First-principles data

Task: estimate the r²SCAN+SOC result for Hf2ZrCrN4 (space group Pmmm).
Answer: net magnetic moment 0.36 μB per atom

Task: estimate the r2SCAN meta-GGA result for the (100) surface of Fe5Sn (space group C2/m) (14.3 Å film).
Answer: net magnetic moment 2.25 μB per atom

Q: What does HSE06 hybrid DFT give for the (11-20) surface of CoPt2Ni (space group R-3m) (6.7 Å film)?
A: The net magnetic moment is 1.02 μB per atom.

Q: What does GGA-PBEsol give for the (11-20) surface of SrCuO6I (space group P312) (5.1 Å film)?
A: The net magnetic moment is 0.00 μB per atom.

Task: estimate the HSE06 hybrid DFT result for U2SiGeO8 (space group I-4).
Answer: net magnetic moment 0.33 μB per atom

Task: estimate the r²SCAN+rVV10 result for the (001) surface of CrAl8 (space group I4/mmm) (5.9 Å film).
Answer: net magnetic moment 0.43 μB per atom

Q: What does WC give for the (100) surface of Fe5Ni7 (space group C2/m) (10.5 Å film)?
A: The net magnetic moment is 1.54 μB per atom.

Q: What does HSEsol give for NiTa2O6 (space group P42/mnm)?
A: The net magnetic moment is 0.22 μB per atom.